Simulation summary

The reaction BH3(g) → BH2* + H* (dissociative adsorption; BH2 goes to the C atom and H to the Si atom) at two bonded surface atoms (bare Si and bare C) on 4H-SiC(11-20) with H on all other sites (1.07 nm² cell) was studied in r²SCAN+rVV10, where its B-C bond length of the newly formed bond in the product equals 1.55 Å and its H-Si bond length of the newly formed bond in the product equals 1.49 Å.